Calculated properties

[r²SCAN] orthorhombic La4Rh2Ir (Fdd2, orthorhombic): density of states at the Fermi energy = 0.62 per eV per atom
[r²SCAN] Ti2FeRh (P4/mmm): density of states at the Fermi energy = 0.58 per eV per atom
[r2SCAN+rVV10] orthorhombic MnSAt (Pmmn, orthorhombic): density of states at the Fermi energy = 0.44 per eV per atom
[r²SCAN] trigonal K2RhN2 (P-3m1, trigonal): density of states at the Fermi energy = 0.20 per eV per atom
[r²SCAN] rhombohedral Y2RhZn16 (R3m, rhombohedral): density of states at the Fermi energy = 0.41 per eV per atom
[r²SCAN] Fe4ZnGaC2 (P-6m2): density of states at the Fermi energy = 0.16 per eV per atom
[r²SCAN] tetragonal Sr2LaZn2 (P4/mbm, tetragonal): density of states at the Fermi energy = 0.74 per eV per atom
[r²SCAN] Pt2As (C2/m): density of states at the Fermi energy = 0.30 per eV per atom
[r²SCAN] tetragonal CrPt12Ga3 (P4/mmm, tetragonal): density of states at the Fermi energy = 0.90 per eV per atom
[r²SCAN] tetragonal HfZrPt2Cu2In2 (P-4m2, tetragonal): density of states at the Fermi energy = 0.34 per eV per atom
[r²SCAN] Y3Zn2Ga9 (Immm): density of states at the Fermi energy = 0.23 per eV per atom
[r²SCAN] Y2Zn2Ge3 (Cmcm): density of states at the Fermi energy = 0.17 per eV per atom
[r2SCAN+rVV10] monoclinic Cs5Pb2S4 (C2/m, monoclinic): density of states at the Fermi energy = 0.065 per eV per atom
[r²SCAN] hexagonal PdAl6Si2 (P-62m, hexagonal): density of states at the Fermi energy = 0.25 per eV per atom
[r²SCAN] monoclinic TiAu6Al (C2/m, monoclinic): density of states at the Fermi energy = 0.30 per eV per atom
[r²SCAN] monoclinic Ba2Pt6SnP (C2/m, monoclinic): density of states at the Fermi energy = 0.32 per eV per atom
[r²SCAN] monoclinic Sc6As3P2Te (C2/m, monoclinic): density of states at the Fermi energy = 0.19 per eV per atom
[r²SCAN] monoclinic Pd2Pt12B5 (C2/m, monoclinic): density of states at the Fermi energy = 0.51 per eV per atom
[r²SCAN] tetragonal Sr2Cu4AgSb3 (P-4m2, tetragonal): density of states at the Fermi energy = 0.26 per eV per atom
[r²SCAN] hexagonal AuSb (P63/mmc, hexagonal): density of states at the Fermi energy = 0.42 per eV per atom
[r²SCAN] triclinic HfTi3Nb (P-1, triclinic): density of states at the Fermi energy = 1.16 per eV per atom
[r²SCAN] orthorhombic CoNiGa3 (Imma, orthorhombic): density of states at the Fermi energy = 0.32 per eV per atom
[r²SCAN] cubic Ni4Zn9 (I-43m, cubic): density of states at the Fermi energy = 0.57 per eV per atom
[r2SCAN+rVV10] monoclinic Sr6RhPd (C2/m, monoclinic): density of states at the Fermi energy = 0.56 per eV per atom